crystal & case & functional & mean distance to the nearest neighbour [Å] & height between the outermost atoms [Å] & shortest distance from Ge to its first shell of neighbours [Å] & longest distance from Ge to its first shell of neighbours [Å] \\
\hline
Ge2SSe & sheet, +2% biaxial strain in its plane & PBEsol & 2.434 & 2.472 & 2.360 & 3.067 \\